DFT results

Calculations on Si: the Si(001) surface with 1 C and 2 O added, structure 8f7f2d with PBEsol yield an E − E_initial of -0.26 eV.